DFT results

formula, space group, case, functional, remark, result
"Si(100)-(2×1), with one NH2 and one H on each dimer, and every NH2 on the same side of the row", -, "band of the wag of NH2 bonded to Si (4 modes per cell) at the reacting site before the step N-H* + HfCl4 → N-HfCl3* + HCl, 1.2 nm² cell", r2SCAN+rVV10, not checked against measurements, IR band intensity per simulation cell (electric field along the surface normal) 200 km/mol
"β-Si3N4(0001):F,NH (6.0 and 6.0 nm⁻²)", -, "Al atom (in C4H10Al; bonded to 2 C, and to 2 F of the surface) of reacted AlEt3 (split into C4H10AlF (with F from the slab, on F) and C2H5 (on Si)), coverage 0.67 per nm²", HSE06 ΔSCF on r2SCAN+rVV10 geometries, "its lab check passed, but had no case like this; its calibration, in a metal, may not carry over; other products may be lower", "Al 2p3/2 core-level binding energy (CLBE, from the surface's pre-adsorption vacuum level, aligned to one measured peak) 78.87 eV"
amorphous Ga-Zn-O with Ga:Zn = 1:5, -, "O atom (bonded to 1 Ga and 3 Zn; 2.72 Å from the defect) at an O vacancy holding one H (charge +1; as H on metal; the missing O was bonded to 1 Ga and 2 Zn; nearest metals Zn at 1.7 Å, Zn at 1.9 Å, Ga at 2.4 Å, Zn at 2.8 Å and Zn at 2.8 Å)", DFT (r2SCAN), such values missed their lab check; a learned potential made the glass, ¹⁷O quadrupole coupling constant (C_Q) -2.65 MHz; η (EFG) 0.52
Mg substituting for W in amorphous WSi2, -, mean over sites, PBEsol on r2SCAN geometries, not checked against measurements; a learned potential made the glass, substitution energy with bulk Mg and bulk W as reference states 1.29 eV
cubic O3Y2, -, "yttrium–oxygen divacancy (Va_Y–Va_O), charge -2, spin 1/2, on the Y site with 6 O at a mean 2.28 Å, about C1 symmetry, nucleus: O with 4 Y at 2.28 to 2.30 Å, 4.58 Å from the atom with the most spin", hybrid DFT (HSE06), -, ¹⁷O HFC principal value Aii (lowest in magnitude) -9.17 MHz; ¹⁷O HFC principal value Aii (second largest in magnitude) -9.51 MHz; principal component of A(¹⁷O) with the largest absolute value -14.8 MHz; A_iso^core(¹⁷O) 0.96 MHz
SiH3N(CH3)2 on Mo3Si(110) with Si termination and an Mo precoverage of 17.7 per nm², -, 1.35 nm² cell, r2SCAN+rVV10//rev-vdW-DF2, the same calculation in rev-vdW-DF2 missed its lab check on clean surfaces; it may split as it lands, "adsorption energy, with more negative values meaning stronger binding -3.90 eV; coverage-induced change in adsorption energy from the clean surface (positive if weaker) -1.44 eV"
isolated slab with 6 metal-atom layers built from bulk non-polar Pbcn ZrO2 in the (100) orientation, -, "indexed on a 5.0 × 5.6 × 5.2 Å cell, in-plane lattice relaxed, with areas as cut, bare", r2SCAN+rVV10, "this method missed its lab check; the Pbcn crystal isn't quite a minimum; the film left that phase as it relaxed, and what it became depends on the search", "interlayer relaxation between cation layers 1 and 2 relative to the bulk (numbered from the surface, averaged over both faces) -11.8 %; interlayer relaxation between cation layers 2 and 3 relative to the bulk (numbered from the surface, averaged over both faces) 11.8 %; interlayer relaxation between cation layers 3 and 4 relative to the bulk (numbered from the surface, averaged over both faces) -10.1 %"
CH3F adsorbed on Al-terminated D023-ZrAl3(110), -, -, rev-vdW-DF2, this method missed its lab check, "adsorption energy, with more negative values meaning stronger binding -0.29 eV; E_form (ref. CH4(g), HF(g), H2(g)) 0.82 eV"
"aqueous H2O2/F⁻ oxidation of the Si-H bond, with Si(SiH3)(OH)2-H as a cluster model of silicon", -, "3 further explicit waters, etchant at 1 mol/L, its parts already together, multistep oxidation", ωB97M-V/SMD//B3LYP-D4, "this method missed its lab check; probably too high, as this functional overestimates saddles with a long O-O bond", "relative Gibbs free energy of transition state 2 vs. separated reactants, H–O bond forming, Si–H and O–O bonds breaking and 2 H transfers, at 25 °C 102.5 kJ/mol"
a Si dangling bond (backed by three Si) near the interface of HfO2 on Si(001), -, "0.6 Å into the Si from interface 1, the upper (001) face of Si against HfO2, total charge 0, reaction: Si• + NH3 → Si-NH2 + H", DFT (r2SCAN), "one path at one site in one model; the bonds that change differ from those named; the released atom ends up bonded, not free; the products have a lower arrangement; not checked against measurements", "final-state energy on the reaction path, measured from the unreacted neutral dangling bond and isolated NH3 0.58 eV"
amorphous 1:1:2 indium-gallium-zinc oxide, -, "90 O atoms, defect-free, quenched sample 7", DFT (r2SCAN), not checked against measurements; a learned potential made the glass, "initial-state contribution to the oxygen 1s binding-energy shift, averaged over the 3 sites bonded to 1 indium and 2 gallium atoms and referenced to the average of all oxygen sites 0.46 eV; average initial-state O 1s XPS chemical shift from the overall mean binding energy for the 14 atoms coordinated to 1 In, 1 Ga and 1 Zn -0.04 eV; average initial-state O 1s XPS chemical shift from the overall mean binding energy for the 7 atoms coordinated to 1 In, 1 Ga and 2 Zn 0.20 eV; initial-state contribution to the oxygen 1s binding-energy shift, averaged over the 9 sites bonded to 1 indium and 3 zinc atoms and referenced to the average of all oxygen sites -0.05 eV"
"fluorinated alpha-Al2O3(0001), 10.2 F/nm²", -, "reaction Al* + 3 F* + 3 CH3SH(g) → Al vacancy + Al(SCH3)3(g) + 3 HF(g) at a top Al atom (originally bonded to 3 F and 3 O), in a rebuilt form of the surface, 1.37 nm² cell", HSE06-D3(BJ)//r2SCAN+rVV10, "r2SCAN+rVV10 missed its lab check on which materials etch; the surface has many rebuilt forms, and lower ones may exist", energy of the overall reaction per atom removed 6.51 eV
(101)-oriented alpha-cristobalite SiO2 with 4.9 Q3 Si-OH surface sites per nm², -, "band of the bend of OH bonded to Si (mixed with the Si-O stretch of OH bonded to Si; 2 modes per cell) at the reacting site after the step O-H* + Si(nPr)Cl3 → O-SiCl3* + C3H8, 1.6 nm² cell", DFT (PBEsol), such values missed their lab check in r2SCAN+rVV10; the product may have lower forms, ω_harm (intensity-weighted mean) 866 cm^-1
clean Ta(110) surface, -, "surface Ta atom (bonded to 10 Ta, and to Al of the adsorbate; level with the adsorbate-free surface's top heavy atom; one of 2 alike) beside the adsorbed product of the step AlMe2* → AlMe* + Me* (earlier: AlMe3 monomer dissociates at its bond to Me), coverage 0.81 per nm²", r2SCAN ΔSCF on r2SCAN+rVV10 geometries, "its lab check passed, but had no case like this; the product may have lower forms", "EB(Ta 4f7/2) (EF = 0, calibrated to one experimental line) 21.67 eV; binding energy offset of the tantalum 4f7/2 photoemission peak from the substrate's own peak 0.10 eV; Ta 4f7/2 XPS shift due to initial-state effects, measured from the substrate's own peak 0.16 eV; relaxation contribution to the Ta 4f7/2 chemical shift with respect to the substrate peak -0.06 eV"
ZnTe, F-43m, "Na on Zn's site at the perfect screw dislocation, Burgers vector 1/2⟨110⟩, line along ⟨110⟩, lowest core structure found, one defect per 17.3 Å of line", HSE06 on r2SCAN geometries, not checked against measurements, "equilibrium charge state q at the dislocation core for EF = E_VBM + Eg/2 -1 e; most stable charge state in the bulk with the Fermi level at mid-gap -1 e; +1/-1 charge-state transition energy at the dislocation core, referenced to the bulk valence band edge 0.56 eV"
2Ga+1Al-backed N dangling-bond trap near Si3N4 on polar-face Al0.25Ga0.75N, -, "0.9 Å into the Al0.25Ga0.75N from interface 2, the N face, (000-1), of Al0.25Ga0.75N against Si3N4, total charge 0, reaction: N• + H2 → N-H + H", HISS, one path at one site in one model; an end point may not be fully relaxed; not checked against measurements, reaction energy for infinitely separated reactants and products -0.39 eV
hexagonal CW, "P-6m2, No. 187", interstitial indium (In_i), RPBE on r2SCAN geometries, not checked against measurements; it pushes an atom of C off its site, heat of solution of In from bulk indium 14.35 eV
amorphous 5:1:6 indium-gallium-zinc oxide, -, "O atom (bonded to 2 In and 2 Zn; 3.12 Å from the defect) at an O vacancy with one H 2.0 Å away (charge -1; as H on metal; the missing O was bonded to 1 In, 1 Ga and 1 Zn; the metals nearest to the vacant site are Zn at 1.6 Å, Ga at 1.7 Å, In at 2.3 Å, Zn at 3.4 Å and In at 3.4 Å)", DFT (r2SCAN), "such values missed their lab check; a learned potential made the glass; it may ionize in a larger cell; metals trap two of the electrons, and in HSE06 such forms are almost never as stable as charge +1", ¹⁷O quadrupole coupling constant (C_Q) 3.21 MHz; η (EFG) 0.36
non-crystalline Ru36Mo24N40, -, melt-quenched, r2SCAN on PBEsol geometries, some light atoms bonded to each other; not fully relaxed; a learned potential made the glass, approximate relative weight of Ru states in the projected DOS at EF 61 %; approximate relative weight of Mo states in the projected DOS at EF 32 %; approximate relative weight of N states in the projected DOS at EF 7 %
boron-doped R3m InGaZnO4 with a dopant concentration of 1.4×10²¹ cm⁻³ (11.1% of the indium sites), -, "crystal with Ga and Zn in separate layers, periodic array of neutral dopants, at the undoped r2SCAN lattice, site symmetry m, no spin-orbit coupling", HSE06 on r2SCAN geometries, "not checked against measurements; another form is close in energy, and other methods may prefer it", "CB velocity ratio (doped/undoped, corrected for zone folding, at the EF expected for 1 e⁻ per dopant) 0.95; spectral weight of the unfolded conduction band at the level corresponding to one electron per dopant 88 %; B contribution to the conduction band at the energy reached by filling it with one electron per dopant 0.7 %; replaced-atom character of the undoped conduction band at the energy corresponding to a filling of one electron per dopant 2.9 %"
Si2N2O, Cmc21, "C on N's site next to P on Si's site, charge +1, spin 1/2, about C1 symmetry, nucleus: Si with 1 O at 1.69 Å and 3 N at 1.71 Å, 4.29 Å from the atom with the most spin", hybrid DFT (HSE06), the isotropic part lacks core polarization, ²⁹Si a_iso -4.03 MHz; anisotropic part b of the silicon-29 hyperfine interaction (where A∥ = a + 2b) -0.75 MHz
elementary step O2* → 2O* on Ir(111) in the presence of 7.8 CO* per nm², -, 1.03 nm² cell, harmonic transition-state theory on r2SCAN+rVV10//rev-vdW-DF2, the same calculation in rev-vdW-DF2 missed its lab check on clean surfaces' barriers, base-10 logarithm of the forward reaction rate constant in s⁻¹ at 200 °C 10.5; base-10 logarithm of the forward reaction rate constant in s⁻¹ at 300 °C 10.9; base-10 logarithm of the forward reaction rate constant in s⁻¹ at 400 °C 11.2; log10 of the reverse reaction rate per site in s⁻¹ at unit coverages and 300 °C -9.4
glassy CaMgSi2O6, -, "reaction Ca-O + HF → Ca-F + H-O of one molecule with one Ca-O bond, at one 2.43 Å bond picked as typical, with the attacked Ca bonded to 7 O, and the leaving O to 1 Si and 3 Ca at angles of 105°, 110° and 117° to the bond", rev-vdW-DF2 on r2SCAN+rVV10 geometries, not checked against measurements; a learned potential made the glass; other bonds change too; the search is unsure in glasses with a metal, energy of the unreacted molecule adjacent to the bond vs. the isolated molecule and guest-free glass -0.53 eV
m-phase HfO2 (P21/c) containing barium at 3.12% and molybdenum at 3.12% of all cations, -, "stress-free, one quasi-random Hf30BaMoO64 cell", HSE06 on r2SCAN+rVV10 geometries, not checked against measurements, "highest occupied level relative to that of the polar Pca2_1 phase, aligned at the anions 0.06 eV; ΔEC relative to the polar Pca21 phase (aligned at the anions) -0.16 eV"
CH3Br* on tetragonal MoSi2(110) (Mo/Si termination), -, -, r2SCAN+rVV10//rev-vdW-DF2, the same calculation in rev-vdW-DF2 missed its lab check, "adsorption energy, with more negative values meaning stronger binding -0.88 eV; E_form (ref. CH4(g), HBr(g), H2(g)) -0.03 eV"
first transition state in the aqueous oxidation of the Si-H bond of Si(SiH3)(OH)2-H (a cluster model of silicon) by H2SO5, -, "3 further explicit waters, etchant at 1 mol/L, its parts already together, multistep oxidation; at this point: Si-O forms and H transfer", ωB97M-V/SMD//B3LYP-D4, -, bond order (Wiberg) of the Si–H linkage to the departing fragment 0.86; IAO charge on the central Si atom 1.21 e; IAO charge q(H) of the leaving atom -0.18 e; Si-O Wiberg bond order (forming bond) 0.30
Si–N bond cleavage by H3PO4 together with H3O⁺ in the silicon nitride cluster model Si(NHSiH3)2(NH2)-NHSiH3 in aqueous solution, -, "3 further explicit waters, etchant at 1 mol/L, its parts already together, associative path", PBE0-D3(BJ)/SMD//B3LYP-D4, this method missed its lab check, G(product complex) − G(separated reactants) at 25 °C -81.4 kJ/mol
wurtzite AlN with Ca on 16.7% of the cation sites and Si on 16.7% of the cation sites, -, "(0001) film at +1% biaxial strain, one quasi-random Al32Ca8Si8N48 cell, uniform polarization reversal through the layered hexagonal structure", HSE06 on r2SCAN+rVV10 geometries, -, calculated Eg (at the transition state) 3.70 eV
SiO2 on 4H-SiC(1-100), -, O atom (bonded to 2 Si at 1.63 to 1.64 Å with an angle of 157°; 2.2 Å from the defect's centre; 3.5 Å into the amorphous SiO2 from the interface) at an O vacancy (charge 0; 2.6 Å into the amorphous SiO2 from the interface) in a stack, PBEsol ΔSCF on HSE06 geometries, atoms' shifts narrowly missed their lab check; one small model of the interface, "ΔBE (O 1s, same atom, with defect minus without) -0.22 eV; initial-state term of ΔEB(O 1s) relative to the same atom in the defect-free model 0.05 eV; ΔEB^final(O 1s), screening term only, vs. the same atom without the defect -0.27 eV"
α-GaN, -, "complex of zinc incorporated on the gallium sublattice and calcium incorporated on the gallium sublattice (Zn_Ga–Ca_Ga), charge -1, spin 1/2, about Cs symmetry, nucleus: N with 2 Ga at 1.92 Å, 1 Zn at 2.03 Å and 1 Ca at 2.23 Å, with the most spin", r2SCAN on HSE06 geometries, in a test radical the isotropic part was over 25% off the all-electron value, isotropic part of the nitrogen-14 hyperfine tensor 47.1 MHz; ¹⁴N anisotropic hyperfine constant b (A∥ = a + 2b) 32.6 MHz
clean (110) face of TiO2 in the rutile structure, -, "surface Ti atom (bonded to 5 O, and to Si of the adsorbate; 1.2 Å below the adsorbate-free surface's top heavy atom) beside the adsorbed product of the step Si2Cl6 → SiCl3* + SiCl3* (SiCl3 = trichlorosilyl), coverage 0.87 per nm²", PBEsol ΔSCF on r2SCAN+rVV10 geometries, "its lab check passed, but had no case like this; the product may have lower forms; less sure for a transition metal in a compound", binding energy offset of the titanium 2p3/2 photoemission peak from the substrate's own peak -0.41 eV
amorphous 3:1:2 indium-gallium-zinc oxide, -, "In atom (bonded to 6 O and 1 H; to 6 O without the defect; 2.35 Å from the defect) at interstitial H (charge -1; as H on metal; nearest metals Ga at 1.7 Å, In at 1.9 Å, In at 2.3 Å, Zn at 3.2 Å and Ga at 3.5 Å)", DFT (r2SCAN), "not checked against measurements; a learned potential made the glass; usually not the lowest form at this charge; without the cell's charged background, about 0.2 eV higher per unit of positive charge; with the core hole its sign may differ", initial-state indium 1s core-electron binding energy minus its mean value in the film without defects 0.11 eV; initial-state In 1s core-level shift (CLS) from the same atom's binding energy in the pristine structure 0.35 eV